Simulation summary

harmonic transition-state theory on RPBE//rev-vdW-DF2 predicts that the reaction Cu(hfac)(cod)* → Cu(hfac)* + cod* on Al-terminated θ-CuAl2(001) precovered with 1.6 CH3CH(CH2)CH3 per nm² (1.83 nm² cell, cod: 1,5-cyclooctadiene, hfac: hexafluoroacetylacetonate) (remark: the layer has a lower arrangement that the search missed; the saddle has no imaginary mode on a rigid slab; the surface itself rearranges; the layer rearranges into a lower form than its reference; may be too fast, as any rise to the separated fragments isn't counted; further bonds break past the saddle) has a log10 of the probability of reaction per impinging gas molecule at 300 °C, provided the layer does not block it of -9.5.
HSE06 gives Ca on Hf's site next to a vacancy of O in monoclinic HfO2 (P21/c) (charge -1, spin 1/2, on the O site with 3 Hf at a mean 2.08 Å, about C1 symmetry, nucleus: O with 3 Hf at 2.04 to 2.18 Å, 3.73 Å from the atom with the most spin) a ¹⁷O A_iso of -7.75 MHz, an axial component of the ¹⁷O hyperfine tensor, (A∥ − A_iso)/2 of -1.40 MHz, an eQV_zz/h at the ¹⁷O nucleus of 1.17 MHz, an asymmetry of the EFG tensor of 0.67, a N↑ − N↓ in the atom's Voronoi cell of 0.035 electrons and a PAW-sphere s spin population of the atom of 0.001 electrons.
rev-vdW-DF2 predicts that a 3-atom Bi cluster on monolayer MoSe2 (lowest form found, unreacted with the surface) (remark: the same calculation in r2SCAN+rVV10 missed its lab check) has a cluster binding energy per atom vs. separated adatoms on the surface (positive = bound) of 1.59 eV, a reaction energy for cluster(N) → cluster(N−1) + isolated adatom, all adsorbed of 2.21 eV and a per-atom atomization energy of the supported cluster, to free atoms and the bare surface of 2.00 eV.
r2SCAN+rVV10//rev-vdW-DF2 predicts that AlClI2* → AlClI* + I* on the Al-terminated D0₂₃ ZrAl3(110) surface (remark: this method puts whole depositions too far uphill) has a reaction energy relative to isolated adsorbed species, without coadsorbate interactions of -0.14 eV.
r2SCAN predicts that Cl at the coincidence interface of Ru(0001) with β-Si3N4(0001) (substitutional solute on the Ru sublattice at 1.0 Å from the interfacial plane, 1.58 nm² per solute, 25:3 supercell matching, rotation 30°, in-plane strain in Si3N4 of 2.6% and 2.6%) (remark: not checked against measurements; an idealized interface, with no sites tried inside the Si3N4) has an E_seg vs. substitutional solute in bulk Ru (E_seg < 0: segregation favored) of -2.75 eV.
HSE06 predicts that a nearest-neighbor N_O–Li_i pair in quartz (silica) (P3_221, trigonal) (charge -1, spin 1/2, about C1 symmetry, nucleus: O with 2 Si at 1.61 to 1.63 Å, 3.29 Å from the atom with the most spin) (remark: this charge is never the stable one) has a PAW-sphere p spin population of the atom of 0.008 electrons.
r2SCAN predicts that a Zn atom (bonded to 4 O; 3.96 Å from the defect) at an O vacancy holding one H (charge -1; as H on metal; the missing O was bonded to 2 In and 2 Zn; nearest metals Zn at 1.9 Å, In at 1.9 Å, Zn at 2.4 Å, In at 2.6 Å and Zn at 3.0 Å) in amorphous In-Zn oxide (In:Zn = 1:2) (remark: such values missed their lab check; a learned potential made the glass; it may ionize in a larger cell; metals trap two of the electrons, and in HSE06 such forms are almost never as stable as charge +1) has a ⁶⁷Zn NMR quadrupolar coupling parameter C_Q of 24.6 MHz and an asymmetry ηQ of the quadrupole coupling tensor of 0.52.
binary-encounter-Bethe (BEB) theory on G0W0 levels//ωB97X-D3(BJ) gives gaseous Sb(SH) (name: (sulfanyl)antimony) (remark: this method missed its lab check) a maximum total electron-impact ionization cross section of 9.79 Å².
DD-r2SCAN gives a nearest-neighbor N_O–Si_Hf pair in hafnon (hafnium silicate) (lowest-energy configuration for each charge state) (remark: not checked against measurements) a minimum eigenvalue of the elastic dipole tensor P(q = +1), electron chemical potential at the VBM (positive for a defect that expands the host) of -21.4 eV, a second-largest principal value of the elastic dipole tensor Pij at q = +1 with the Fermi level at the valence band edge (positive sign for expansion) of -16.9 eV and a largest eigenvalue of the defect force-dipole tensor at charge +1, with the Fermi level at the valence band edge (positive when the defect expands the lattice) of -1.3 eV.
HSE06 on r2SCAN geometries gives cubic ZnS (F-43m) containing 1.6×10²¹ cm⁻³ substitutional Al on Zn sites (6.25% site fraction) (periodically repeated neutral dopants, lattice constants fixed at the undoped r2SCAN values, no SOC) (remark: not checked against measurements; the Fermi level is uncertain; the sampled k-points may miss some valleys) a penetration of the Fermi level into the conduction band of 1.251 eV.
r2SCAN gives an O atom (bonded to 3 Ga; 2.66 Å from the defect) at an O vacancy holding one H (charge +1; as H on metal; the missing O was bonded to 3 Ga; nearest metals Ga at 1.8 Å, Ga at 2.2 Å, Ga at 2.3 Å, Ga at 3.1 Å and Ga at 3.6 Å) in amorphous Ga2O3 (remark: such values missed their lab check; a learned potential made the glass) a ¹⁷O C_Q of 6.13 MHz and an asymmetry ηQ of the quadrupole coupling tensor of 0.74.
r2SCAN+rVV10 predicts that a surface Si atom (bonded to 3 Si, and to C of the adsorbate; 2.0 Å below the adsorbate-free surface's top heavy atom) beside reacted AlMe3 (split into C2H6AlBr (with Br from the slab, with no bond to the surface) and CH3 (on Si)) on Si(100)-(2×1), with one Br on each dimer atom (coverage 0.85 per nm²) (remark: other products may be lower) has a Si-Si bond length (min) of 2.36 angstrom, a largest bond length d(Si–Si) of 2.41 angstrom and a Si(surface)-C(adsorbate) bond distance of 1.88 angstrom.
r2SCAN gives Cl on O's site next to Ga on Zr's site in monoclinic ZrO2 (P21/c) (charge -2, on the O site with 3 Zr at 2.05 to 2.16 Å) (remark: such values missed their lab check) an initial-state O 1s core-level binding energy shift relative to the pristine crystal for an atom 3.4 Å from the defect center (higher value of 2 inequivalent site types at that distance) of -0.12 eV, an initial-state ΔEB(O 1s), defective minus perfect crystal, for a single atom 3.5 Å from the defect centre (lower signed value of 2 site types there) of -0.80 eV, an initial-state O 1s core-level binding energy shift relative to the pristine crystal for an atom 3.5 Å from the defect center (higher value of 2 inequivalent site types at that distance) of 0.08 eV, an initial-state O 1s core-level binding energy shift relative to the pristine crystal for an atom 3.8 Å from the defect center of -0.27 eV and an initial-state O 1s core-level binding energy shift relative to the pristine crystal for an atom 3.9 Å from the defect center of -0.52 eV.
RPBE gives an isolated In adatom on O-covered W(110) (0.5 ML O in threefold hollows, 2×1 structure) (prior to any reaction with the substrate) (remark: the same calculation in r2SCAN+rVV10 missed its lab check) an E_bind vs. free atom (> 0 if bound) of 2.07 eV.
r2SCAN+rVV10 gives HCOOH on an otherwise clean Ti(0001) surface (adsorbed without dissociation, 0.84/nm²) (remark: the slab's magnetism is unchecked; the slab's magnetism is probably much exaggerated; at best metastable, as a reacted form is lower in r2SCAN+rVV10) a distortion energy of the surface on adsorption of 0.21 eV, a distortion energy of the adsorbate, E_dist,ads of 3.51 eV, an adsorbate-surface interaction energy relative to the deformed fragments of -6.65 eV, a nonlocal vdW term of the adsorption energy of -0.28 eV, a change in vibrational zero-point energy (ZPE) due to adsorption of -0.02 eV and a maximum harmonic frequency of the adsorbate of 3663 cm⁻¹.
r2SCAN gives Te_As at the perfect screw dislocation in gallium arsenide (F-43m, cubic) (Burgers vector 1/2⟨110⟩, line along ⟨110⟩, core structure: glide set, reconstructed with a double period, one defect per 16.0 Å of line) (remark: this method missed its lab check in Si) a binding energy to the dislocation in charge state +1 (positive = attractive) of 0.35 eV.
r2SCAN predicts that an In atom (bonded to 4 O; to 5 O without the defect; 3.33 Å from the defect) at interstitial H (charge -1; as a hydroxyl; nearest metals In at 2.6 Å, In at 3.0 Å, In at 3.0 Å, In at 3.3 Å and In at 3.3 Å) in amorphous In-Zn oxide (In:Zn = 5:1) (remark: such values missed their lab check, which had only other elements; a learned potential made the glass; the structure isn't a minimum in HSE06; it may ionize in a larger cell; metals trap two of the electrons, and in HSE06 such forms are almost never as stable as charge +1; includes a lasting rearrangement of the glass) has an indium-115 quadrupolar coupling C_Q of -266 MHz and an asymmetry ηQ of the quadrupole coupling tensor of 0.74.
r2SCAN+rVV10 predicts that a C atom (bonded to 3 H and N; one of 2 alike) of intact adsorbed AlH3(NEtMe2) on hydroxylated α-Al2O3(0001) (15.3 bridging OH/nm²) (adsorption density 0.73 nm⁻²) has a distance from C to its nearest bonded H neighbour of 1.09 angstrom, a distance from C to its farthest bonded H neighbor of 1.10 angstrom, a C-N bond distance of 1.47 angstrom and a z − z(top heavy atom of the adsorbate-free surface) of 4.8 angstrom.
HSE06-D3(BJ)//r2SCAN+rVV10 gives the etch step SF4(g) → F (on 1 Ge) + SF3 (on 1 Ge) (SF4 breaking its S-F bond) on bare Ge(111), with adatoms and rest atoms (2×2) (1.66 nm² surface cell) (remark: its k-points omit Γ, so the gap may be too wide) a calculated electronic gap of the starting thin slab model, counting surface states of 0.86 eV, a pre-reaction highest occupied energy level of the slab with respect to vacuum of -4.87 eV, a slab conduction band minimum (CBM) including surface states, relative to vacuum, before reaction of -4.01 eV, a calculated transition-state bandgap of the thin slab with surface states of 0.87 eV and a calculated thin-slab band gap including surface states with the products adsorbed of 0.82 eV.
RPBE on rescaled r2SCAN geometries gives He at a vacancy trap on the Ir sublattice of iridium oxide (P4_2/mnm, tetragonal) (nearest neighbors of He: 6 O) (remark: not checked against measurements) an interstitial He–vacancy binding energy without zero-point correction (positive = attractive) of 1.10 eV and a zero-point-corrected vacancy binding energy E_bind of interstitial He (ZPE from r2SCAN, positive when binding is favorable) of 1.12 eV.
rev-vdW-DF2 predicts that the band of the Hf-N stretch of N bonded to two C and Hf (mixed with the torsion of CH3 bonded to N; the lower in wavenumber of 2 such; one mode per cell) at the reacting site after the step Hf(NMe2)4 → Hf(NMe2)3* + NMe2* on Ru(0001) with 0.25 ML of O in hcp hollows, (2×2) (cell area 1.0 nm²) (remark: not checked against measurements; the product may have lower forms) has a per-cell infrared absorption intensity for light polarized normal to the surface of 0.8 km/mol.
r2SCAN predicts that Al on Ga's site next to F on N's site in wurtzite GaN (P63mc) (charge 0, atom: Al with 1 F at 1.75 Å and 3 N at 1.85 to 1.86 Å, part of the defect) has an Al Bader charge q (ground state) of 2.43 e.
r2SCAN ΔSCF on r2SCAN+rVV10 geometries predicts that an N atom (in C12H29N3Ta; bonded to C and Ta) of the adsorbed product of the step N-H* + Ta(NtBu)(NEt2)3 → N-Ta(NtBu)(NEt2)2* + HNEt2 on Si3N4(0001) (β phase, NH2: 6.0 nm⁻², NH: 6.0 nm⁻²) (adsorption density 0.67 nm⁻²) (remark: its lab check passed, but had no case like this; the product may have lower forms) has a N 1s binding energy (referenced to the vacuum level of the adsorbate-free surface, calibrated to one measured line) of 400.78 eV, a N 1s binding energy shift relative to the substrate peak of 0.36 eV, an initial-state contribution to the substrate-referenced nitrogen 1s binding-energy shift of 0.74 eV and a final-state term of ΔEB(N 1s) relative to the substrate peak of -0.38 eV.
HSE06 gives a nearest-neighbor Ga_Mg–Va_O pair in magnesium oxide (charge 0, spin 1/2, about C4v symmetry, nucleus: Mg with 5 O at 2.06 to 2.11 Å, 4.03 Å from the atom with the most spin) (remark: the isotropic part lacks core polarization) an A_iso(²⁵Mg) of -43.0 MHz and an anisotropic ²⁵Mg hyperfine coupling constant b (A∥ = a + 2b) of -2.51 MHz.
r2SCAN with semicore states gives an O atom (bonded to 3 Ga at 1.84 to 1.98 Å) in amorphous indium-gallium oxide (1:2 In:Ga) (quenched structure 7, no defects) (remark: such values missed their lab check; a learned potential made the glass) a ¹⁷O C_Q of 5.26 MHz.
HSE06 ΔSCF on r2SCAN geometries predicts that Sc_Zn in zinc-blende ZnS (F-43m, cubic) (charge +1, atom: Zn with 4 S at 2.31 to 2.38 Å, 3.9 Å from the defect) (remark: such values missed their lab check, which had only other elements) has a Zn 2p binding energy shift with respect to the pristine bulk of 0.44 eV.
PBEsol on HSE06 geometries predicts that a nearest-neighbor Zr_Al–N_i pair in aluminum nitride (charge +1, spin 1/2, about C1 symmetry, nucleus: N with 1 N at 1.34 Å, 2 Al at 1.87 to 1.91 Å and 1 Zr at 2.16 Å, part of the defect, 1.34 Å from the atom with the most spin) has a ¹⁴N Fermi contact hyperfine constant of 3.19 MHz, a nitrogen-14 anisotropic hyperfine parameter (A∥ − a)/2 of 14.5 MHz and a N↑ − N↓ in the atom's Voronoi cell of 0.255 electrons.
HSE06 predicts that a nearest-neighbor Al_Ti–F_O pair in anatase titanium dioxide (charge +1, spin 1/2, about C1 symmetry, nucleus: F with 1 Al at 1.90 Å and 2 Ti at 2.12 to 2.29 Å, part of the defect, 2.6 Å from the atom with the most spin) (remark: a lower, rearranged state exists) has a N↑ − N↓ in the atom's Voronoi cell of 0.011 electrons and a PAW-sphere p spin population of the atom of 0.009 electrons.
rev-vdW-DF2 predicts that SiH2CH3/Si-terminated Mo3Si(110) with an F precoverage of 17.7 nm⁻² (surface cell area 1.35 nm²) (remark: the surface itself rearranges; the layer rearranges into a higher form than its reference, and a lower one may exist; an adsorbed state may be short-lived) has a minimum Si-Si bond length between adsorbate and surface of 2.38 angstrom, a C–H bond length in the adsorbate of 1.10 angstrom, a C–Si bond length in the adsorbate of 1.87 angstrom and a longest intra-adsorbate Si-H bond length of 1.50 angstrom.
PBEsol ΔSCF on r2SCAN+rVV10 geometries gives a C atom (bonded to 2 H, N and C; C-N 1.45 Å, C-C 1.53 Å) of intact adsorbed Hf(NEtMe)4 on bare, unpassivated (100) TiN (adsorption density 0.56 nm⁻²) (remark: not checked against measurements; the hole is probably overscreened in this small cell; a charge-transfer final state, so the main line may lie higher) a core-level C 1s binding-energy shift (relative to C bonded to 2 H, N and C in gaseous Hf(NEtMe)4, after adding the adsorbate-free surface's work function) of -1.10 eV.
RPBE//rev-vdW-DF2 predicts that SiH3SiHSiH3 on EtCp-precovered (1.9 nm⁻²) Co/Si-terminated CoSi(100) (surface cell area 1.56 nm²) (remark: the same calculation in rev-vdW-DF2 missed its lab check on clean surfaces; the clean surface's cell may differ in width) has a change in adsorbate binding energy from the clean surface (positive = weakened, negative = strengthened) of 0.92 eV.
r2SCAN+rVV10//rev-vdW-DF2 predicts that the reaction Mo((CH3)3CN)2Cl2* + H* → Mo((CH3)3CN)2Cl* + HCl* on Mo(110) precovered with 11.4 H per nm² (surface cell area 1.75 nm²) (remark: the same calculation in rev-vdW-DF2 missed its lab check on clean surfaces' barriers; only an estimate, as no saddle converged) has a barrier height from the separately adsorbed reactants of 3.01 eV.